| crystal | space group | theory | elastic constant (C11) [GPa] | elastic constant (C12) [GPa] | elastic constant (C13) [GPa] | elastic constant (C22) [GPa] | elastic constant (C23) [GPa] | elastic constant (C33) [GPa] |
|---|---|---|---|---|---|---|---|---|
| La3Sc2Ga4 | C2/m, no. 12 | r²SCAN | 67.6 | 40.1 | 40.5 | 113 | 36.0 | 102 |